{"compound": "Sc3Cu2Ga", "space_group": "P-3m1", "system": "(10-18) surface", "method": "r²SCAN", "workfunction [eV]": 3.50}
{"compound": "carrollite (copper cobalt sulfide)", "method": "r²SCAN", "density [g/cc]": 4.91, "decomposition energy ΔE_d (compound minus competing phases) [meV atom⁻¹]": -41, "atomisation energy per atom [eV/atom]": 4.11, "DOS(E_F) [per eV per atom]": 0.58, "observed": "density 4.83 g/cm³ (carrollite)"}